r²SCAN gives cubic SnCu4Pd [F-43m, cubic] a density of states within about 0.2 eV of the Fermi energy of 0.474 states/eV per atom.
PET-OMat-S (machine-learned potential) gives tetragonal ordered LiMg0.5Zn0.5Bi [P-4m2, tetragonal] (lattice fixed to that of Li2MgZnSb2) a lowest zone-center optical phonon frequency (negative if imaginary) of 33.88 cm-1.